Formula & Space group & System & Functional & Remark & Result & experiment \\
\hline
tetragonal TaMnPt2(102) surface & P4/mmm & - & r²SCAN & - & specific surface energy 2.05 J m-2 & - \\
BeAl2SiN4 & Pc & neutral Si vacancy, Si-rich & r²SCAN & - & energy of formation 11.01 eV & - \\
tetragonal Sc7As3 & I4/mcm & - & r²SCAN & - & G 45 GPa; Young's modulus of elasticity 115 GPa & - \\
A15 Zr3Au & Pm-3n & - & r²SCAN & - & average formation energy E_f for a vacancy set 2.42 eV & - \\
orthorhombic Sc4TeS2(131) surface & Cmcm & - & r2SCAN+rVV10 & - & vacuum work function 3.26 eV & - \\
orthorhombic CdGe2O5 & Cmcm & - & the study of doping limits (r2SCAN, against HSE06's band edges) & - & p-type Fermi-level pinning energy above the valence-band maximum 1.58 eV & - \\
hexagonal SrPd3Al2 & P6/mmm & - & r2SCAN with the RPA's correction & - & RPA-corrected mean E_vac for a set of vacancies 1.47 eV & - \\
orthorhombic Ba7HfN6 & Pbcn & - & r2SCAN+rVV10 & - & atomic volume 22.8 Å³/atom & - \\
wurtzite-stannite Cu2CdSiS4(110) surface & - & - & r²SCAN & - & non-dissociative H2 adsorption energy with the r2SCAN functional -0.06 eV & - \\
orthorhombic CrO3 & Ama2 & - & r²SCAN & - & static relative permittivity 6.0 & - \\
HfZrO4 & P-1 & - & r²SCAN & - & static relative permittivity 18.7 & Hf0.5Zr0.5O2 (alloy): static permittivity = 61 (10 nm film, 1 kHz, zero bias, oxygen-deficient (0.1 s ozone dose), mixed orthorhombic/tetragonal, small-signal capacitance) \\
monoclinic Tb5SiSe5(001) surface & C2/m & - & r2SCAN+rVV10 & - & specific surface energy 0.90 J m-2 & - \\
La3TlO & Pm-3m & - & r2SCAN+rVV10 & - & E_form of the lowest-energy stoichiometric antisite pair 3.64 eV & - \\
orthorhombic Mo2Ni6P3(010) surface & Pmmn & - & r²SCAN & on the Ni side of (010), with the saddle 0.58 eV below the gas & ΔE‡_diss from H2(g) (r²SCAN) 0 eV & - \\
perovskite LaInO3 & - & - & r2SCAN+rVV10 & - & calculated band gap Eg 3.54 eV & - \\
monoclinic SmCuS2 & P2_1/c & neutral copper vacancy (V_Cu) & r²SCAN & 4f moments left out & total magnetic moment difference (cell with one vacancy minus perfect cell) 0.00 μ_B & - \\